compound & system & functional & remark & reactive adsorption energy from the gas (negative if exothermic) [eV] \\
\hline
atomic N adsorbed on GaN(0001), with three Cl for every four top Ga atoms & coverage 0.95 per nm², reacted: NCl (with Cl from the surface, on Ga) & ωB97M-V//r2SCAN+rVV10 & not checked against measurements; the slab has an unscreened polarization field; other products may be lower & -1.59 \\
BCl3 adsorbed on bare amorphous HfO2 & coverage 0.84 per nm², reacted: split into BCl2 (on Hf and O) and Cl (on Hf), 1 B-Cl bond opened & ωB97M-V//r2SCAN+rVV10 & not checked against measurements; one small patch, and a learned potential made the glass; other products may be lower & -3.54 \\
atomic N adsorbed on α-quartz SiO2(10-10) with 7.6 vicinal silanols per nm² & coverage 0.76 per nm², reacted: NH (with H from the surface, on O) & HSE06-D3//r2SCAN+rVV10 & the same calculation in r2SCAN+rVV10 missed its lab check; other products may be lower & -1.59 \\